DFT results

MnN3Ti3 (space group No. 129) by DFT-r2SCAN -> atomic volume 10.1 Å³ per atom
FeO4P(110) surface (space group No. 20) by r2SCAN+U -> surface formation energy 0.61 J m-2
Sr2RhO5 (space group Pna21) by DFT-HSE06 -> theoretical smallest direct gap 1.61 eV
Ag3BiFe4O12 (space group No. 204) by DFT-r2SCAN -> shear modulus G 88 GPa, tensile modulus 230 GPa
Hf2N4Ti3(10-13) surface (space group No. 164) by DFT-r2SCAN -> surface formation energy 1.67 J m-2
CaCuS2Sn (space group No. 11) by DFT-r2SCAN -> atomic volume 21.2 Å³ per atom
CoSi2Y4 (space group No. 174) by DFT-r2SCAN -> atomic volume 23.2 Å³ per atom
LaO24Sc2Sr7V6 (space group No. 12) by DFT-r2SCAN -> atomic volume 11.8 Å³ per atom
Al3MnTi4(001) surface (space group No. 123) by DFT-r2SCAN -> surface formation energy 2.10 J m-2
CuPdTe3 (space group No. 164) by DFT-r2SCAN -> magnetic moment per atom 0.00 Bohr magnetons per atom
GdFe3B2 (space group P6/mmm), double counting: fixed, bands: r2scan, kelvin: 600 by r2SCAN+DMFT at 600 K with a fixed double counting, paramagnetic -> DMFT bandgap Eg in the PM phase 0.0 eV, largest dynamically screened local magnetic moment along a single axis in the paramagnetic phase (DMFT) 0.70 μB, maximum instantaneous local moment along a single axis (DMFT) 1.86 μB
AlBa2BiO6 (space group No. 225) by DFT-r2SCAN -> K0 146 GPa
Cu2LaPd (space group No. 51) by a learned potential, quasi-harmonic to first order, on a structure that the potential relaxed and DFT didn't -> coefficient of linear thermal expansion parallel to c at 300 K (machine learning force field) 17.6 ×10⁻⁶ K⁻¹
Cr3SiSr (space group No. 166) by DFT-r2SCAN -> ΔEf -0.07 eV/atom
GeY4 (space group No. 14), spin-restricted by DFT-r2SCAN -> atomic volume 29.7 Å³ per atom
Fe16Ge5Ta8Zn3 (space group No. 123) by DFT-r2SCAN -> shear modulus G 95 GPa, tensile modulus 239 GPa